Simulation summary

r2SCAN predicts that the Co-Pd-Ni compound CoPdNi4 [Cmmm, No. 65] has a density of states within about 0.2 eV of the Fermi level of 1.052 states/eV per atom, a spin polarisation near the Fermi level of -71.45 % and a largest spin moment on one atom of 2.104 μB.
HSE06 gives the Sr-Ir-Zn compound SrIrZn2 [R3m, No. 160] a density of states within about 0.2 eV of the Fermi level of 0.377 states/eV per atom and a mean Fermi velocity of 5.462 10⁵ m/s.